crystal; space group; system; functional; remark; result
InGa3PAs3; R3m; +3% uniaxial strain along [1-100], other dimensions held; HSE06; -; calculated smallest direct gap 0.626 eV
Ca4Ga2IrRu3Si2; Fmm2; -; r2SCAN; -; mean distance from Ru to its 4 nearest neighbours 2.443 Å
SSe2TeZn4; C2/m; -; PBEsol; -; formation energy -0.37 eV/atom
AgCuHgSnTe4; I-4; -; r2SCAN; without LO-TO splitting; highest zone-center phonon 182 cm-1
La3SnZn2; P4/mmm; on the lattice of La3Zn2Al; optB88-vdW; -; density of states within about 0.2 eV of the Fermi level 0.927 states/eV per atom
BaSe5Y2Zn; I4/mcm; on the lattice of BaLa2ZnSe5; PBEsol; without LO-TO splitting; highest zone-center phonon 252 cm-1
GaAl2Sb3; P3m1; at 8 GPa; r2SCAN; -; "lattice constant a 4.201 Å; lattice constant c 10.29 Å; density 5.165 g/cm³; mean distance to the nearest neighbour 2.569 Å; shortest distance from Al to its first shell of neighbours 2.573 Å; longest distance from Al to its first shell of neighbours 2.581 Å"
AlIn2Sr3; P4/mmm; -; PBEsol; without LO-TO splitting; highest zone-center phonon 184 cm-1
NbRh2Al; P4/mmm; -; PET-OMAD-S (machine-learned potential); without LO-TO splitting; highest zone-center phonon 330 cm-1
AuHfMoTi; P4mm; -; r²SCAN+rVV10; -; volume 17.3 Å³/atom
CdO8Sn3Zn; Cm; +0.5% uniaxial strain along [010]; PBEsol+D3(BJ); -; volume 13.0 Å³/atom
F6In2Zr; P-3m1; -3.6% biaxial strain in the (0001) plane, other dimensions held; r²SCAN+rVV10; without LO-TO splitting; highest zone-center phonon 574 cm-1
PbSi5Sn2; P-42m; -; HISS; -; "elastic constant C33 123.6 GPa; elastic constant C44 61.50 GPa; Poisson's ratio (Hill average) 0.224; longitudinal speed of sound in a polycrystal 5.411 km/s; transverse speed of sound in a polycrystal 3.226 km/s; elastic Debye temperature 362.4 K"
L12 Ni3Ti; Pm-3m; -; LDA; -; "density of states within about 0.2 eV of the Fermi level 0.458 states/eV per atom; mean Fermi velocity 1.997 10⁵ m/s; shear modulus (Hill average) 114.0 GPa; Young's modulus (Hill average) 294.5 GPa; elastic constant C11 348.8 GPa; elastic constant C12 179.8 GPa"
antiperovskite OSnSr3; -; +1.6% uniaxial strain along [001], other dimensions held; optPBE-vdW; -; lowest optical phonon at the zone centre (negative if imaginary) 70.44 cm⁻¹
Bi3Hf4Sb3Sn2; Fmm2; -; HSE03; -; volume 24.8 Å³/atom